compound  symmetry  case  functional  remark  specific surface energy [J/m²]
rhombohedral ZnAu4LaMg2(10-10) surface  R-3m, rhombohedral  3.9 Å thin film  r²SCAN+D3(BJ)  -  1.24
monoclinic MgK2GeS4(100) surface  C2, monoclinic  10.6 Å thin film  WC  doubtful: it includes the strain energy of another functional's geometry  0.31
triclinic Al2In2AsSb3(010) surface  P1, triclinic  6.6 Å thin film  HSE12s  doubtful: it includes the strain energy of another functional's geometry  0.57
AuCu5Sn6  R-3  (11-20) surface, 7.2 Å film  MACE-MPA-0 (machine-learned potential)  -  0.58
tetragonal NiSr2O3Cl(100) surface  P4/nmm, tetragonal  3.8 Å thin film  HISS  doubtful: it includes the strain energy of another functional's geometry  0.72
trigonal BiKS2(10-10) surface  P-3m1, trigonal  10.5 Å thin film  r2SCAN  -  0.34
In5NP2As2  Cm  (010) surface, 8.2 Å film  r2SCAN  -  0.61
rhombohedral AlHf6N(11-20) surface  R-3, rhombohedral  8.3 Å thin film  PET-OMAD-S (machine-learned potential)  -  1.98
BaZnO2  Pnma  (100) surface, 14.9 Å film  HSE06  -  0.95
orthorhombic AuRa2O3(001) surface  Immm, orthorhombic  20.1 Å thin film  HSE06  doubtful: it includes the strain energy of another functional's geometry  0.51
TiRuP  P-62m  (10-10) surface, 21.5 Å film  HSE06  doubtful: it includes the strain energy of another functional's geometry  2.70
tetragonal Ni4Rh(101) surface  I4/m, tetragonal  9.0 Å thin film  PBEsol  -  2.73
monoclinic NiPd2VGe2(001) surface  P2_1/m, monoclinic  14.4 Å thin film  r2SCAN  -  1.51
orthorhombic Cd5S3Te2(100) surface  Imm2, orthorhombic  6.5 Å thin film  HISS  doubtful: it includes the strain energy of another functional's geometry  0.36
tetragonal CdBeSe2(110) surface  I-42d, tetragonal  8.0 Å thin film  vdW-DF-cx  doubtful: it includes the strain energy of another functional's geometry  0.55
cubic SnIrHf(110) surface  F-43m, cubic  11.1 Å thin film  r2SCAN  -  1.67
InAl4PAs4  Cm  (010) surface, 6.1 Å film  PET-OMAD-S+D3(BJ) (machine-learned potential)  -  1.05
Mg2CuInS4  I-42m  (100) surface, 11.2 Å film  HSEsol  doubtful: it includes the strain energy of another functional's geometry  1.24
monoclinic AlInS2(100) surface  C2, monoclinic  5.0 Å thin film  HSE06  doubtful: it includes the strain energy of another functional's geometry  0.08
tetragonal MoTa3(100) surface  I4/mmm, tetragonal  4.6 Å thin film  r2SCAN  -  2.71
monoclinic InZnCsP2(100) surface  C2/m, monoclinic  13.3 Å thin film  r²SCAN+D3(BJ)-ATM  -  0.55
monoclinic Al4InAs3Sb2(010) surface  Cm, monoclinic  6.3 Å thin film  MS-B86bl  doubtful: it includes the strain energy of another functional's geometry  0.60
rhombohedral AgAu2RhMg4(11-20) surface  R-3m, rhombohedral  9.1 Å thin film  HSE06  doubtful: it includes the strain energy of another functional's geometry  1.03
hexagonal InIrHf(10-10) surface  P-62m, hexagonal  8.8 Å thin film  PBEsol  -  1.96